We ran r²SCAN on CaPd2Al2 (space group I4/mmm) and found that its number of electrons in occupied 4d states per Pd atom is 9.4, its DOS-weighted average of E − E_F over occupied Pd 4d states is -3.80 eV, its number of electrons in occupied 3p states per Al atom is 2.3 and its DOS-weighted average of E − E_F over occupied Al 3p states is -2.87 eV.